We ran HSE on nitrogen in an interstitial position (N_i) in Si (charge 0, spin 1/2, about Cs symmetry, nucleus: Si with 4 Si at 2.33 to 2.36 Å, 3.72 Å from the atom with the most spin, mean of 2 alike) (remark: the isotropic part lacks core polarization) and found that its principal ²⁹Si hyperfine value (smallest in size) is -20.8 MHz, its principal ²⁹Si hyperfine value (middle in size) is -21.7 MHz and its principal ²⁹Si hyperfine value (largest in size) is -31.3 MHz.